First-principles data

At the r2SCAN on r2SCAN+rVV10 geometries level, intact adsorbed MoO2Cl2 on aminated monoclinic HfO<sub>2</sub>(001) slab with 3.8 NH<sub>2</sub> and 3.8 OH per nm², both in bridge sites (coverage 0.95 per nm²) (remark: the surface is metastable, as it has a lower form) shows a change in vacuum level on adsorption (after minus before) of 1.24 eV.
At the r2SCAN on r2SCAN+rVV10 geometries level, intact adsorbed SiHMe3 on bare (0001) β-Si<sub>3</sub>N<sub>4</sub> (coverage 0.67 per nm²) (remark: the surface is metastable, as it has a lower form; at best metastable, as a reacted form is lower) shows a change in vacuum level on adsorption (after minus before) of -0.92 eV.
According to r2SCAN on r2SCAN+rVV10 geometries, intact adsorbed Si(OEt)4 on clean MgO(100) slab (coverage 0.71 per nm²) has a change in vacuum level on adsorption (after minus before) of -0.35 eV.
At the r2SCAN on r2SCAN+rVV10 geometries level, the adsorbed product of the step O-Mn(EtCp)* + H2S → O-Mn(SH)* + EtCpH (earlier: Mn(EtCp)2 binds at O-H and loses EtCp as EtCpH) on α-cristobalite SiO2(101) with 4.9 single silanols per nm² (coverage 0.61 per nm²) (remark: the product may have lower forms) shows a change in vacuum level on adsorption (after minus before) of 0.23 eV.
According to r2SCAN on r2SCAN+rVV10 geometries, reacted MoO2Cl2 (split into ClMoO2 (on O and Zn) and Cl (on Zn)) on bare wurtzite ZnO(10-10) (coverage 0.75 per nm²) (remark: other products may be lower) has a change in vacuum level on adsorption (after minus before) of 0.73 eV.
At the r2SCAN on r2SCAN+rVV10 geometries level, the adsorbed product of the step Ge-H* + AlMe3 → Ge-AlMe2* + CH4 on Ge(100)-(2×1) with two H atoms per dimer, one at each end (coverage 0.78 per nm²) (remark: the product may have lower forms) shows a change in vacuum level on adsorption (after minus before) of -0.28 eV.
At the r2SCAN on r2SCAN+rVV10 geometries level, reacted AlMe2Cl (split into CH3AlCl (on Ga and N) and CH3 (on Ga)) on clean GaN(10-10) slab (coverage 1.01 per nm²) (remark: other products may be lower) shows a change in vacuum level on adsorption (after minus before) of 0.11 eV.
According to r2SCAN on r2SCAN+rVV10 geometries, the adsorbed product of the step AlMe3 → AlMe2* + Me* on pristine (110) facet of rutile-type TiO<sub>2</sub> (coverage 0.87 per nm²) (remark: the product may have lower forms) has a change in vacuum level on adsorption (after minus before) of -0.11 eV.
According to r2SCAN on r2SCAN+rVV10 geometries, adsorbed Pt(MeCp)Me3 (with a ligand detached from its metal) on bare AlN(10-10) (coverage 1.08 per nm²) (remark: partly dissociated, with a bond stretched by over 18%) has a change in vacuum level on adsorption (after minus before) of -0.65 eV.